DFT results

compound, method, C-H distance in the transition state (breaking bond) [Å], magnitude of the transition state's imaginary frequency (rigid slab) [cm-1], net Bader charge on the adsorbate in the transition state [e], zero-point correction to the forward barrier [eV]
EtCp(ads) → cyclo[C(CH2CH3)CCHCHCH](ads) + H(ads) on Ru(10-15), rev-vdW-DF2, 1.52, 824, -0.64, -0.20